Calculated properties

TiNbO₄ in P4̄2₁m by DFT-PBEsol → magnetic moment per atom 0.00 μB/atom
Heusler ZnCo₂Ge, lattice parameters set to FeCo₂Ge values by RPBE → magnetic moment per atom 0.11 μB/atom
HfCoSi in F4̄3m by DFT (LDA) → magnetic moment per atom 0.17 μB/atom
CdNiO2 in R-3m, -1.2% biaxial strain in the (0001) plane by DFT-PBE → magnetic moment per atom 0.00 μB/atom
Ba2CaOsO6 in Fm-3m by DFT (LDA) → magnetic moment per atom 0.11 μB/atom
V₂HfMoSe₈ in Cmmm by DFT-PBEsol → magnetic moment per atom 0.21 μB/atom
CoCu3 in R-3m, -3% biaxial strain in the (11-20) plane by WC → magnetic moment per atom 0.35 μB/atom
CoNi in P4/mmm, +1.5% biaxial strain in the (001) plane, other dimensions held by DFT-PBEsol → magnetic moment per atom 1.12 μB/atom; vs observed: unstrained Co0.5Ni0.5 (alloy, fcc, Fm-3m): saturation moment per atom = 1.173 μB (298 K)
La₄PdNiO₈ in C2/m, under an applied pressure of 4.5 GPa by r²SCAN+rVV10 (remark: not the ground state) → magnetic moment per atom 0.14 μB/atom
AgCo₂AsO₄ in Pmn2₁ by DFT (r2SCAN) → magnetic moment per atom 0.00 μB/atom
LaMnCo in Imma, under biaxial strain of +3% in the (001) plane by DFT-PBEsol → magnetic moment per atom 1.09 μB/atom
HfMnPb in P-62c by DFT-PBE → magnetic moment per atom 0.71 μB/atom
Co3Pd in Imm2, spins ferromagnetic by DFT-PBE → magnetic moment per atom 1.40 μB/atom
GdGaAl₂O₆ in Cm by PBEsol+U → magnetic moment per atom 0.70 μB/atom
Na₄CuPdF₈ in P1̄ by r²SCAN+D3(BJ)-ATM → magnetic moment per atom 0.07 μB/atom
Na₂V₉O₁₉ in C2/m by DFT (r2SCAN) → magnetic moment per atom 0.30 μB/atom